## C32H30O8S2 (P-1), under 1 GPa pressure
rVV10 results
remark: without LO-TO splitting
maximum zone-center phonon frequency (no LO-TO splitting): 3144 cm-1

## Ga2B6N5P3 (P3m1)
MACE-MPA-0 (machine-learned potential) results
remark: without LO-TO splitting
maximum zone-center phonon frequency (no LO-TO splitting): 962 cm-1